Simulation summary

B2GP-PLYP-D3(BJ)//ωB97X-D3(BJ) predicts that gaseous PO2 (name: phosphorus dioxide) (remark: not checked against measurements) has an IP_vert of 11.49 eV, a first adiabatic ionization energy of 10.73 eV, a vertical electron affinity EA_v of 2.95 eV, an adiabatic electron affinity of 3.31 eV and a vertical detachment energy of the anion of 3.57 eV.

ωB97M-V//ωB97X-D3(BJ) gives gaseous Rh(MeCp)2 (name: bis(methylcyclopentadienyl)rhodium) (remark: not checked against measurements) an IP_vert of 4.84 eV and a first adiabatic ionization energy of 4.63 eV.

r2SCAN-D4//ωB97X-D3(BJ) gives gaseous GaMe2(CH2SiMe3) (name: dimethyl(trimethylsilylmethyl)gallium) (remark: this method's mean absolute error is over its lab check's limit) an IP_vert of 8.55 eV.

ωB97M-V//ωB97X-D3(BJ) predicts that gaseous CoMe2 (name: dimethylcobalt) (remark: not checked against measurements; spin-contaminated; not a one-electron transition, so may not be a spectrum's first strong band) has an IP_vert of 8.80 eV.